Relaxed structures from a DFT study of interstitial H near the interface of HfO2/SiO2 on Si(110)

They can include metastable forms and reference structures, such as a clean host or a free molecule. Learned potentials proposed many of the starting structures, and made any amorphous part.

A periodic cell (H5Hf34O130Si122, charge -1), relaxed in r2SCAN:
291
Lattice="10.8885 0 0 0 11.549 0 -0.6497 0.8591 35.8661" pbc="T T T"
Si 2.368 5.846 0.16
Si 7.994 5.985 0.248
Si 6.684 7.959 0.242
Si 2.526 9.851 0.219
Si 6.728 3.947 0.317
Si 1.151 7.902 0.304
Si 7.879 10.02 0.327
Si 2.553 2.118 0.442
Si 1.2 0.209 0.532
Si 6.471 0.361 0.509
Si 8.071 2.037 0.495
Si 1.076 3.928 0.514
Si 3.892 5.952 2.063
Si 5.31 4.054 2.238
Si 9.305 5.961 2.248
Si 5.274 7.895 2.162
Si 3.86 9.788 2.165
Si 3.895 2.162 2.349
Si 10.693 7.897 2.265
Si 9.3 9.838 2.257
Si 5.151 0.191 2.385
Si 10.735 0.16 2.424
Si 9.401 2.087 2.398
Si 10.668 4.041 2.426
Si 2.567 5.975 4.105
Si 6.587 7.88 4.148
Si 2.54 9.788 4.132
Si 6.609 0.173 4.233
Si 2.517 2.146 4.25
Si 7.937 2.119 4.231
Si 6.608 4.061 4.19
Si 7.962 5.971 4.178
Si 1.162 7.879 4.19
Si 7.963 9.796 4.203
Si 1.218 0.177 4.28
Si 1.181 4.077 4.291
Si 3.916 9.807 6.017
Si 10.668 0.215 6.121
Si 3.92 2.126 6.143
Si 5.27 4.052 6.129
Si 3.902 5.975 6.087
Si 9.31 5.969 6.106
Si 5.264 7.888 6.095
Si 10.686 7.864 6.114
Si 9.338 9.808 6.133
Si 5.263 0.188 6.154
Si 9.317 2.144 6.15
Si 10.698 4.062 6.208
Si 2.365 9.806 7.728
Si 1.169 0.224 7.969
Si 7.975 5.992 8.046
Si 1.164 7.861 8.005
Si 6.592 7.906 8.037
Si 6.617 0.199 8.081
Si 2.572 2.121 8.067
Si 7.992 2.127 8.109
Si 1.213 4.048 8.121
Si 6.633 4.052 8.062
Si 2.58 5.969 8.066
Si 7.972 9.812 8.071
H 3.227 9.851 9.096
Si 9.434 6.008 9.904
Si -0.166 11.724 9.873
Si 3.909 2.149 10.021
Si 9.433 2.13 10.013
Si 5.321 4.047 10.019
Si 3.929 5.955 10.036
Si -0.116 7.933 9.973
Si 5.305 7.879 10.019
Si 9.364 9.823 9.987
Si 5.343 0.259 10.06
Si -0.141 4.085 10.06
Si 4.214 9.857 10.522
Si 6.891 4.038 11.823
Si 8.156 5.993 11.83
Si 6.762 7.862 11.819
Si 1.158 11.745 11.758
Si 2.395 2.186 11.855
Si 1.277 7.888 11.885
Si 6.746 11.822 11.911
Si 8.185 2.103 12.014
Si 2.574 5.956 12.002
Si 8.06 9.835 11.965
Si 1.058 4.087 12.122
Si 2.544 9.863 12.117
Si 5.4 4.105 13.543
Si 5.199 0.455 13.637
Si 3.861 2.346 13.602
Si 5.42 8.005 13.7
Si -0.094 11.73 13.713
Si 4.1 6.015 13.816
Si 9.345 5.999 13.834
Si -0.024 7.795 13.807
Si 4.157 9.934 13.81
Si 9.537 9.699 13.856
Si 9.282 1.929 14.139
Si 10.509 4.002 14.176
O 1.271 11.867 14.694
H 5.859 0.804 14.905
H 8.343 6.218 14.917
O 6.429 8.299 14.975
O 3.304 2.783 15.139
O 5.652 3.961 15.224
O 0.898 7.817 15.214
O 3.52 5.483 15.31
O 8.809 9.35 15.314
O 8.287 1.508 15.429
O 4.066 9.769 15.479
O 0.331 4.242 15.691
Si 4.12 4.036 15.847
Si 7.316 9.237 15.93
O 6.881 10.798 16.096
Si 1.282 11.547 16.262
O 0.466 10.159 16.433
Si 7.633 0.597 16.62
Si 0.989 8.636 16.592
Si 3.516 9.962 16.949
O 0.508 1.155 17.027
O 2.724 11.381 16.965
Si -0.082 4.514 17.213
O 2.489 8.716 17.206
O 4.056 3.929 17.446
O 9.455 5.41 17.367
O 7.216 8.528 17.373
O 6.544 1.414 17.537
O 0.031 8.015 17.717
O 8.79 11.656 17.663
O 1.106 5.255 18.041
O 10.436 3.187 18.06
O 4.571 9.992 18.184
Si 0.481 1.934 18.412
O 7.082 5.89 18.645
Si 8.675 5.772 18.712
O 1.944 2.314 19.024
Si 6.523 1.8 19.116
O 9.009 7.35 19.165
Hf 6.868 7.946 19.18
Hf 3.658 3.722 19.349
Si 10.513 8.012 19.255
O 7.33 3.158 19.359
Hf 9.123 11.139 19.509
Si 1.273 5.556 19.644
O -0.108 1.024 19.66
O 4.786 7.915 19.674
Si 4.241 9.493 19.704
O 5.011 2.067 19.756
O 2.86 5.6 19.889
O 7.713 9.623 19.926
O 7.253 0.608 19.993
O 0.596 6.988 20.04
O 10.391 9.454 19.986
O 9.02 5.001 20.098
O 2.733 9.802 20.145
O 0.602 4.368 20.509
O 5.04 4.781 20.498
Hf 7.016 4.559 20.724
O 5.218 10.1 20.841
O 6.711 6.724 21.02
Hf 1.62 1.481 21.077
O 3.004 2.973 21.15
Hf 4.491 6.637 21.411
Hf 6.921 10.769 21.642
O 9.046 11.3 21.552
O 3.184 12.043 21.794
Hf 10.105 4.667 21.936
Hf 4.598 2.119 21.983
O 3.096 7.969 22.029
O 0.734 11.213 22.002
O 6.398 3.071 22.065
O 9.55 7.452 22.097
Hf 2.494 10.009 22.149
Hf 10.001 9.439 22.243
O 8.082 5.029 22.537
O 7.817 9.223 22.646
O 5.66 12.028 22.638
O 9.448 2.88 22.692
O 1.018 2.179 22.832
O 3.406 5.578 22.804
Hf 7.737 7.13 22.816
O 0.522 5.557 23.01
O 0.953 8.789 22.954
O 5.611 7.409 23.108
Hf 10.144 0.886 23.226
Hf 1.79 6.988 23.457
O 3.758 2.895 23.735
Hf 7.583 2.914 23.75
O 3.779 10.031 23.772
O 8.228 0.972 23.879
O 9.819 10.506 23.908
O 5.978 4.688 24.447
Hf 4.013 4.834 24.539
Hf 4.878 8.5 24.619
O 6.28 10.14 24.618
Hf 4.961 11.69 24.579
Hf 1.903 2.305 24.746
O 6.051 1.884 24.796
O 8.335 6.721 24.754
O 3.332 7.135 24.841
O 0.179 1.168 25.013
O 3.119 0.773 25.259
O 2.073 4.286 25.272
O 0.686 6.819 25.364
Hf 8.273 10.544 25.388
O 7.958 3.524 25.651
Hf 7.145 5.453 26.014
O 5.863 7.091 26
O 9.699 9.211 25.995
Hf 9.793 7.335 26.119
O 8.863 12.032 26.476
O 3.884 5.422 26.649
O 4.51 9.247 26.602
O 5.263 11.816 26.639
Hf 6.438 2.352 26.738
Hf 1.74 5.683 26.807
O 1.59 2.057 26.887
Hf -0.117 12.076 27.043
O 7.362 9.835 27.053
O 4.388 2.576 27.17
O 8.568 6.145 27.334
Hf 3.246 0.8 27.412
O 6.222 4.283 27.403
O 1.726 10.846 27.372
Hf 4.455 7.348 27.459
O 0.131 4.669 27.561
O 2.442 7.556 27.604
Hf 5.732 10.211 27.925
O -0.128 7.41 27.982
Hf 1.105 9.044 28.251
Hf 4.385 4.183 28.415
O 10.36 10.448 28.449
O 6.782 1.665 28.527
O -0.446 1.76 28.48
O 2.446 4.561 28.477
Hf 1.024 3.046 28.702
O 5.358 8.504 28.94
Hf 9.758 5.671 28.978
O 4.887 6.062 29.025
O 4.287 11.443 29.013
O 2.621 1.836 29.26
O 7.993 11.293 29.615
O 8.237 4.622 29.725
Si 9.458 10.624 29.795
Si 7.284 1.162 29.965
O 0.175 4.341 30.127
O 1.706 8.965 30.062
O 4.676 3.293 30.296
O 9.128 9.151 30.269
Hf 4.089 1.143 30.594
O 8.327 2.189 30.619
O 9.734 6.745 30.639
Hf 5.333 7.207 30.64
O -0.531 11.456 30.84
O 6.015 0.907 30.924
Si 8.152 3.739 31.069
O 7.202 7.497 31.051
Si 8.758 7.894 31.191
O 3.962 8.394 31.356
Si 2.365 8.466 31.476
O 0.388 2.291 31.598
Si 0.031 3.88 31.696
Si 5.168 4.032 31.708
O 4.797 5.579 31.706
O 6.767 3.893 31.876
O 1.78 7.007 31.865
Si -0.271 0.875 32.094
O 9.371 4.076 32.106
O 3.25 11.743 32.083
O 1.088 4.634 32.652
O 8.989 8.362 32.72
O 1.95 9.478 32.65
O 4.394 3.064 32.782
O 9.237 1.097 32.899
Si 2.237 11.002 33.107
O 0.816 11.757 33.064
Si 1.265 6.182 33.152
O -0.211 6.62 33.609
Si 9.56 7.682 34.054
Si 4.324 3.031 34.422
O 2.245 6.409 34.44
Si 8.932 1.14 34.482
O 2.72 10.938 34.657
O 8.392 6.887 34.836
O 8.113 2.482 34.891
O 2.779 3.048 34.891
O 5.091 4.387 34.901
H 5.135 8.794 34.913
O 8.156 11.317 34.881
O 5.007 1.665 34.975
O 10.241 8.831 34.966
O -0.526 1.25 35.183
H -0.521 4.619 35.24

A periodic cell (H5Hf34O130Si122, charge -1), relaxed in r2SCAN:
291
Lattice="10.8885 0 0 0 11.549 0 -0.6497 0.8591 35.8661" pbc="T T T"
Si 2.421 5.85 0.152
Si 8.038 5.99 0.247
Si 6.735 7.97 0.229
Si 2.56 9.862 0.228
Si 6.773 3.955 0.319
Si 1.197 7.905 0.303
Si 7.931 10.03 0.323
Si 1.245 0.224 0.546
Si 6.521 0.367 0.5
Si 8.118 2.047 0.499
Si 2.605 2.128 0.451
Si 1.128 3.935 0.509
Si 3.948 5.961 2.058
Si 5.328 7.905 2.148
Si 5.373 4.065 2.248
Si 9.355 5.97 2.243
Si 3.909 9.798 2.18
Si 10.743 7.907 2.266
Si 9.35 9.846 2.256
Si 5.203 0.202 2.373
Si 10.781 0.169 2.438
Si 9.453 2.098 2.397
Si 3.954 2.175 2.353
Si 10.719 4.05 2.418
Si 2.62 5.984 4.096
Si 6.639 7.887 4.127
Si 2.588 9.791 4.142
Si 6.661 0.185 4.216
Si 8.006 2.119 4.24
Si 6.676 4.069 4.207
Si 8.03 5.989 4.184
Si 1.211 7.886 4.192
Si 8.013 9.805 4.198
Si 1.268 0.183 4.293
Si 2.571 2.152 4.25
Si 1.239 4.085 4.276
Si 5.306 0.199 6.124
Si 5.312 4.059 6.127
Si 3.937 5.976 6.083
Si 9.392 5.976 6.108
Si 5.308 7.888 6.062
Si 10.76 7.891 6.135
Si 3.959 9.811 6.053
Si 9.382 9.811 6.134
Si 10.744 0.193 6.161
Si 3.953 2.134 6.151
Si 9.397 2.135 6.156
Si 10.758 4.064 6.186
Si 6.684 0.221 8.028
Si 8.038 5.971 8.022
Si 6.671 7.871 7.972
Si 2.596 9.822 7.955
Si 1.235 11.736 8.049
Si 2.58 2.124 8.07
Si 8.054 2.134 8.098
Si 1.219 4.048 8.125
Si 6.664 4.048 8.061
Si 2.582 5.968 8.051
Si 1.239 7.91 8.052
Si 8.013 9.812 8.065
Si 4.05 9.822 9.778
Si 9.447 6.011 9.908
Si 5.297 7.856 9.856
Si -0.128 11.701 9.949
Si 5.315 11.776 9.918
Si 3.882 2.121 10.028
Si 9.437 2.1 10.038
Si 5.276 4.031 9.98
Si 3.905 5.95 10.021
Si -0.093 7.938 9.994
Si 9.368 9.816 10.003
Si -0.152 4.071 10.061
H 3.22 9.82 11.036
Si 6.693 7.885 11.713
Si 6.817 4.032 11.765
Si 8.063 5.996 11.766
Si 6.655 11.748 11.832
Si 2.354 2.164 11.878
Si 1.113 11.73 11.912
Si 8.05 2.07 11.956
Si 2.544 5.969 12.005
Si 1.214 7.88 11.966
Si 8.034 9.812 11.971
Si 1.028 4.083 12.116
Si 2.001 9.843 12.941
Si 5.377 4.1 13.531
Si 5.134 0.432 13.582
Si 3.833 2.351 13.613
Si 5.399 7.999 13.622
Si 4.085 6.011 13.806
Si 9.166 5.966 13.814
Si -0.162 7.712 13.816
Si 4.115 9.908 13.844
Si 10.621 11.806 13.77
Si 9.505 9.696 13.903
Si 9.091 1.956 14.112
Si 10.393 4.004 14.095
H 5.916 0.768 14.778
O 6.499 8.298 14.819
O 0.877 0.707 14.931
H 8.13 6.056 14.883
O 3.301 2.793 15.153
O 5.654 3.958 15.209
O 0.749 7.552 15.228
O 3.535 5.493 15.317
O 8.775 9.37 15.368
O 8.152 1.574 15.456
O 4.309 9.66 15.503
O 0.263 4.274 15.578
Si 4.129 4.042 15.852
Si 7.247 9.242 15.888
O 0.485 10.013 16.144
O 6.825 10.806 16.079
Si 1.184 11.455 16.273
Si 0.985 8.521 16.485
Si 7.538 0.612 16.628
O 2.736 11.307 16.676
Si 3.526 9.905 16.855
O 2.501 8.647 17.049
Si -0.101 4.448 17.124
O 7.059 8.506 17.314
O 9.417 5.3 17.365
O 0.495 0.584 17.548
O 4.063 3.929 17.453
O 6.437 1.401 17.554
O 0.07 8.057 17.719
O 8.697 11.689 17.676
O 10.511 3.008 17.805
O 1.053 5.188 17.999
O 4.468 10.01 18.174
Si 0.465 1.849 18.507
O 7.056 5.89 18.629
Si 8.65 5.761 18.685
Si 6.481 1.803 19.126
O 1.935 2.284 19.054
O 8.986 7.356 19.08
Hf 6.836 7.952 19.145
Si 10.493 8.015 19.231
O 7.29 3.166 19.342
Hf 3.635 3.721 19.352
Hf 9.117 11.179 19.507
Si 1.215 5.51 19.6
O 4.752 7.926 19.665
Si 4.183 9.499 19.689
O 4.982 2.067 19.79
O -0.229 1.206 19.864
O 2.799 5.571 19.854
O 7.687 9.642 19.867
O 7.237 0.628 20.004
O 0.531 6.938 20.006
O 10.361 9.451 19.981
O 8.99 5.015 20.087
O 2.68 9.798 20.159
O 0.548 4.313 20.465
O 5.011 4.807 20.481
Hf 6.986 4.57 20.709
O 5.172 10.12 20.809
O 6.689 6.735 21.005
Hf 1.593 1.53 21.133
O 2.994 2.998 21.178
Hf 4.482 6.656 21.412
Hf 6.889 10.758 21.602
O 9.008 11.283 21.555
O 3.158 12.059 21.837
Hf 10.083 4.66 21.918
Hf 4.582 2.118 21.997
O 3.082 7.979 22.035
O 0.712 11.231 22.028
O 6.374 3.088 22.062
O 9.531 7.453 22.082
Hf 9.971 9.438 22.231
Hf 2.47 10.024 22.159
O 8.065 5.033 22.524
O 7.778 9.209 22.6
O 5.662 12.022 22.639
O 9.425 2.88 22.691
O 3.397 5.584 22.797
Hf 7.721 7.131 22.802
O 0.993 2.217 22.881
O 0.93 8.792 22.949
O 0.515 5.559 22.968
O 5.594 7.409 23.104
Hf 10.122 0.889 23.239
Hf 1.775 6.99 23.445
Hf 7.567 2.926 23.744
O 3.745 2.905 23.752
O 3.777 10.033 23.776
O 8.226 0.99 23.92
O 9.774 10.495 23.901
O 5.971 4.704 24.444
Hf 4.003 4.845 24.535
Hf 4.867 8.501 24.619
O 6.284 10.133 24.633
Hf 4.97 11.686 24.581
O 8.329 6.749 24.75
O 6.034 1.898 24.793
Hf 1.903 2.306 24.767
O 3.319 7.136 24.837
O 0.183 1.14 25.024
O 3.131 0.774 25.273
O 2.065 4.293 25.281
O 0.672 6.815 25.355
Hf 8.275 10.553 25.409
O 7.953 3.537 25.644
Hf 7.145 5.464 26.006
O 5.857 7.097 26.001
O 9.729 9.239 26.017
Hf 9.79 7.357 26.115
O 8.861 12.037 26.504
O 4.507 9.251 26.608
O 5.286 11.822 26.644
Hf 6.442 2.361 26.735
O 3.88 5.429 26.652
Hf 1.733 5.691 26.808
O 1.594 2.054 26.897
O 7.373 9.814 27.067
Hf -0.113 12.071 27.053
O 4.393 2.577 27.178
O 8.573 6.156 27.328
Hf 3.258 0.801 27.416
O 6.22 4.296 27.395
O 1.737 10.846 27.383
Hf 4.457 7.349 27.463
O 0.132 4.664 27.564
O 2.445 7.562 27.604
Hf 5.738 10.207 27.922
O -0.116 7.406 27.976
Hf 1.115 9.048 28.254
Hf 4.387 4.189 28.412
O 6.801 1.701 28.532
O -0.434 1.757 28.494
O 2.448 4.566 28.478
O -0.516 10.447 28.464
Hf 1.032 3.047 28.71
O 5.365 8.505 28.945
Hf 9.767 5.679 28.969
O 4.891 6.066 29.032
O 4.305 11.447 29.018
O 2.635 1.84 29.267
O 8.014 11.316 29.612
O 8.25 4.632 29.728
Si 9.469 10.634 29.805
Si 7.303 1.183 29.963
O 0.189 4.355 30.127
O 1.725 8.975 30.066
O 4.69 3.304 30.298
O 9.12 9.167 30.283
Hf 4.11 1.151 30.593
O 8.348 2.2 30.63
O 9.748 6.758 30.632
Hf 5.348 7.214 30.642
O 6.036 0.924 30.924
O -0.511 11.456 30.854
Si 8.173 3.752 31.073
O 7.215 7.498 31.07
Si 8.771 7.899 31.196
O 3.985 8.408 31.364
Si 2.389 8.479 31.477
O 0.416 2.302 31.588
Si 0.053 3.891 31.692
Si 5.188 4.044 31.706
O 4.81 5.589 31.713
O 6.787 3.909 31.88
O 1.808 7.016 31.862
Si -0.236 0.887 32.093
O 9.394 4.087 32.11
O 3.285 11.749 32.092
O 1.118 4.639 32.648
O 9.02 8.363 32.726
O 1.974 9.488 32.658
O 4.423 3.074 32.785
O 9.28 1.119 32.907
Si 1.302 6.186 33.147
Si 2.269 11.011 33.113
O 0.852 11.775 33.068
O -0.169 6.625 33.616
Si 9.6 7.686 34.055
Si 4.368 3.037 34.422
O 2.29 6.41 34.432
Si 8.982 1.158 34.489
O 2.752 10.945 34.666
O 8.437 6.884 34.838
O 8.158 2.497 34.896
O 2.825 3.047 34.899
O 5.132 4.393 34.91
H 5.192 8.808 34.895
O 8.214 11.33 34.885
O 5.06 1.672 34.968
O -0.609 8.832 34.972
O -0.479 1.274 35.198
H -0.462 4.621 35.231

A periodic cell (H5Hf34O130Si122, charge -1), relaxed in r2SCAN:
291
Lattice="10.8885 0 0 0 11.549 0 -0.6497 0.8591 35.8661" pbc="T T T"
Si 2.429 5.854 0.156
Si 8.04 5.998 0.25
Si 6.734 7.974 0.239
Si 2.568 9.867 0.246
Si 6.781 3.957 0.31
Si 1.208 7.91 0.306
Si 7.933 10.032 0.318
Si 2.612 2.135 0.433
Si 1.251 0.231 0.543
Si 6.526 0.371 0.498
Si 8.124 2.049 0.494
Si 1.133 3.942 0.516
Si 3.958 5.962 2.059
Si 5.387 4.071 2.239
Si 9.356 5.978 2.247
Si 5.334 7.909 2.166
Si 3.921 9.807 2.207
Si 9.355 9.85 2.247
Si 3.965 2.186 2.324
Si 10.749 7.913 2.263
Si 5.213 0.212 2.374
Si 10.783 0.173 2.431
Si 9.453 2.102 2.398
Si 10.717 4.055 2.423
Si 2.624 5.984 4.089
Si 6.643 7.894 4.15
Si 6.663 0.186 4.225
Si 8.007 2.123 4.247
Si 2.576 2.16 4.211
Si 6.681 4.079 4.204
Si 8.036 5.998 4.189
Si 1.236 7.893 4.176
Si 2.599 9.803 4.176
Si 8.023 9.808 4.193
Si 1.273 0.194 4.281
Si 1.236 4.088 4.28
Si 5.297 0.198 6.127
Si 10.749 0.196 6.14
Si 3.952 2.135 6.112
Si 5.303 4.064 6.112
Si 3.932 5.981 6.08
Si 9.411 6.006 6.107
Si -0.092 7.894 6.112
Si 5.296 7.894 6.082
Si 3.954 9.815 6.11
Si 9.416 9.797 6.109
Si 9.397 2.134 6.168
Si 10.754 4.069 6.206
Si 1.235 0.196 8.029
Si 2.582 2.131 7.995
Si 6.691 4.083 8.012
Si 8.033 6.008 7.997
Si 6.623 7.893 8.015
Si 8.029 9.779 8.019
Si 6.691 11.715 8.013
Si 8.009 2.129 8.085
Si 1.219 4.049 8.146
Si 2.591 5.957 8.061
Si 1.239 7.9 8.06
Si 2.592 9.822 8.055
Si 4.194 2.128 9.648
Si 5.38 4.075 9.931
Si 9.399 5.995 9.907
Si 5.235 7.876 9.936
Si 5.346 11.693 9.9
Si 10.686 11.73 9.858
Si 9.394 2.123 10.008
Si 3.908 5.917 10.038
Si -0.144 7.911 9.97
Si 3.908 9.827 10.026
Si 9.344 9.81 9.974
Si -0.175 4.069 10.066
H 3.152 2.221 10.993
Si 6.822 4.005 11.805
Si 8.057 5.986 11.806
Si 6.665 7.862 11.781
Si 1.029 11.683 11.789
Si 6.646 11.772 11.84
Si 1.227 7.859 11.886
Si 7.993 9.813 11.928
Si 8.09 2.051 11.977
Si 2.516 5.921 11.995
Si 2.497 9.843 11.963
Si 2.046 2.153 12.232
Si 0.898 4.126 12.196
Si 5.314 4.066 13.517
Si 5.106 0.433 13.577
Si 3.738 2.315 13.723
Si 5.332 7.986 13.675
Si 4.065 9.918 13.738
Si -0.209 11.665 13.735
Si 4.037 5.982 13.811
Si 9.199 6.039 13.849
Si -0.11 7.791 13.787
Si 9.42 9.669 13.849
Si 9.189 1.902 14.123
Si 10.35 4.035 14.187
O 1.164 11.713 14.714
H 5.862 0.687 14.81
H 8.176 6.327 14.895
O 6.278 8.323 14.986
O 5.659 3.957 15.186
O 0.798 7.849 15.201
O 3.347 2.739 15.305
O 3.514 5.456 15.33
O 8.697 9.29 15.301
O 8.196 1.476 15.412
O 3.819 9.736 15.376
O 0.228 4.242 15.676
Si 4.168 4.043 15.896
Si 7.215 9.212 15.939
O 6.803 10.776 16.133
Si 1.185 11.496 16.297
Si 7.573 0.578 16.626
Si 0.888 8.609 16.611
O 0.344 10.137 16.568
Si 3.412 9.907 16.902
O 0.475 1.178 17.004
O 2.637 11.332 16.982
Si -0.141 4.508 17.21
O 2.399 8.663 17.199
O 9.394 5.398 17.374
O 7.141 8.477 17.368
O 6.495 1.411 17.539
O 4.159 3.99 17.497
O 8.751 11.653 17.649
O -0.043 7.928 17.718
O 1.06 5.239 18.029
O 10.397 3.181 18.066
O 4.507 9.916 18.104
Si 0.466 1.941 18.402
Si 8.627 5.757 18.724
O 7.035 5.876 18.666
O 1.931 2.327 19.007
Si 6.499 1.802 19.116
O 8.958 7.332 19.191
Hf 6.835 7.938 19.192
Si 10.469 7.98 19.264
O 7.295 3.166 19.353
Hf 3.644 3.726 19.361
Hf 9.119 11.133 19.489
O -0.109 1.013 19.643
Si 1.238 5.531 19.634
O 4.753 7.9 19.677
Si 4.209 9.479 19.654
O 4.993 2.055 19.771
O 2.825 5.585 19.877
O 7.711 9.625 19.886
O 7.254 0.617 19.981
O 0.555 6.957 20.046
O 10.377 9.434 19.974
O 8.991 4.987 20.106
O 2.715 9.796 20.135
O 0.575 4.342 20.505
O 5.009 4.773 20.534
Hf 6.988 4.551 20.737
O 5.22 10.122 20.741
O 6.685 6.717 21.031
Hf 1.605 1.477 21.071
O 2.986 2.96 21.157
Hf 4.474 6.637 21.422
O 9.03 11.293 21.535
Hf 6.905 10.766 21.599
O 3.167 12.031 21.787
Hf 10.088 4.664 21.936
Hf 4.584 2.103 21.982
O 3.077 7.968 22.031
O 0.714 11.205 21.996
O 6.388 3.053 22.068
O 9.532 7.445 22.101
Hf 2.476 10.001 22.141
Hf 9.981 9.433 22.232
O 8.064 5.022 22.546
O 7.783 9.213 22.603
O 5.65 12.005 22.629
O 9.442 2.874 22.69
O 1.01 2.164 22.834
O 3.385 5.578 22.811
Hf 7.72 7.128 22.82
O 0.933 8.785 22.95
O 0.509 5.552 23.008
O 5.591 7.406 23.114
Hf 10.135 0.878 23.228
Hf 1.773 6.985 23.461
O 3.752 2.89 23.735
Hf 7.577 2.914 23.75
O 3.775 10.027 23.76
O 8.229 0.976 23.895
O 9.786 10.492 23.895
O 5.973 4.689 24.45
Hf 4.006 4.829 24.539
Hf 4.864 8.499 24.625
O 6.278 10.13 24.634
Hf 4.965 11.682 24.578
Hf 1.902 2.296 24.745
O 6.046 1.88 24.794
O 8.329 6.736 24.759
O 3.318 7.135 24.847
O 0.183 1.145 25.012
O 3.124 0.769 25.261
O 2.069 4.279 25.274
O 0.677 6.817 25.367
Hf 8.27 10.551 25.403
O 7.956 3.526 25.649
Hf 7.145 5.454 26.016
O 5.86 7.091 26.003
O 9.707 9.227 26.004
Hf 9.79 7.348 26.125
O 8.868 12.038 26.487
O 3.886 5.419 26.648
O 4.502 9.246 26.608
O 5.267 11.815 26.64
Hf 6.443 2.349 26.738
Hf 1.742 5.681 26.805
O 1.594 2.051 26.888
Hf -0.11 12.072 27.048
O 7.367 9.837 27.069
O 4.395 2.574 27.172
O 8.572 6.147 27.335
Hf 3.254 0.801 27.415
O 6.228 4.282 27.405
O 1.739 10.843 27.377
Hf 4.457 7.344 27.463
O 0.136 4.669 27.563
O 2.443 7.55 27.61
Hf 5.728 10.209 27.926
O -0.127 7.419 27.987
Hf 1.12 9.046 28.262
Hf 4.391 4.183 28.416
O 6.804 1.659 28.522
O -0.435 1.758 28.486
O 2.452 4.561 28.476
O -0.51 10.451 28.456
Hf 1.034 3.045 28.707
O 5.366 8.501 28.939
Hf 9.771 5.678 28.978
O 4.896 6.061 29.028
O 4.299 11.446 29.019
O 2.638 1.842 29.263
O 8.026 11.301 29.633
O 8.254 4.629 29.729
Si 9.488 10.632 29.809
Si 7.308 1.167 29.964
O 0.193 4.35 30.125
O 1.735 8.98 30.071
O 4.701 3.299 30.295
O 9.164 9.159 30.284
Hf 4.112 1.151 30.599
O 8.348 2.196 30.619
O 9.753 6.747 30.645
Hf 5.359 7.211 30.64
O -0.487 11.461 30.846
O 6.037 0.915 30.921
Si 8.179 3.745 31.072
O 7.226 7.513 31.056
Si 8.785 7.9 31.2
O 3.995 8.404 31.359
Si 2.4 8.48 31.482
O 0.43 2.301 31.589
Si 0.061 3.889 31.694
Si 5.198 4.039 31.705
O 4.823 5.585 31.707
O 6.795 3.902 31.881
O 1.813 7.019 31.863
Si -0.222 0.885 32.095
O 9.401 4.077 32.107
O 3.296 11.75 32.1
O 1.122 4.644 32.644
O 9.024 8.368 32.728
O 1.995 9.487 32.666
O 4.43 3.068 32.778
O 9.29 1.114 32.901
Si 1.305 6.19 33.149
Si 2.283 11.011 33.127
O 0.864 11.77 33.069
O -0.168 6.628 33.612
Si 9.609 7.695 34.059
Si 4.368 3.038 34.417
O 2.293 6.414 34.432
Si 8.989 1.154 34.484
O 2.761 10.948 34.68
O 8.444 6.9 34.845
O 8.169 2.495 34.892
O 2.818 3.048 34.87
O 5.133 4.393 34.902
H 5.179 8.809 34.914
O 8.215 11.328 34.876
O 5.058 1.674 34.967
O -0.589 8.842 34.965
O -0.47 1.264 35.188
H -0.457 4.636 35.236
